crystal, symmetry, system, functional, remark, result
orthorhombic CoNiGeSi(010) slab, "Pmn21, No. 31", 10.6 Å slab, DFT-PBE, -, mean distance to the nearest neighbour 2.322 Å; distance between the film's outermost nuclei 9.897 Å; shortest distance between two atoms 2.272 Å
orthorhombic zirconium tantalum carbide (ZrTa2C3), "Immm, No. 71", "(001)-oriented surface, 9.6 Å slab", DFT-r2SCAN, -, density of states within about 0.2 eV of the Fermi level 0.368 states/eV per atom
monoclinic ordered Ga0.8Al0.2As(010) slab, "Cm, No. 8", 6.1 Å slab, DFT-PBE, -, electron affinity 4.74 eV
tetragonal MgCu intermetallic, "P4mm, No. 99", "(110)-oriented surface, 8.8 Å slab", DFT-PBEsol, -, work function 3.93 eV
tiemannite (mercury selenide), -, "(110)-oriented surface, 17.4 Å slab", DFT-HSE06, -, electron affinity 5.00 eV
tetragonal ordered Al0.5Ga0.5F3, "P4/mmm, No. 123", -, PET-MAD-S 1.6 (machine-learned potential), -, volume 12.5 Å³/atom
triclinic Al5InP3As3, "P1, No. 1", -, DFT-PBE, -, volume 23.0 Å³/atom
trigonal GeSi3C3Sn, "P3m1, No. 156", "Al-on-Si substitution (Al_{Si}) (next to 3 C), 1-in-12 replacement", DFT-PBE, doubtful, density of states within about 0.4 eV of the Fermi level 0.100 states/eV per atom